Simulation summary

crystal & symmetry & case & functional & substitution energy [eV] \\
\hline
Zr2Ti3Ir & R-3m & V substituting for Ti, 1 in 12 & PBEsol & 0.19 \\